First-principles data

r²SCAN run on rhombohedral Sr6CdSn(BO3)6 [R-3], temp. 300 K finished: upper cut-off frequency enclosing 50% of the integrated spectral thermal conductivity κ(ω) for 100 nm grains = 52 1/cm, upper cut-off frequency enclosing 90% of the integrated spectral thermal conductivity κ(ω) for 100 nm grains = 136 1/cm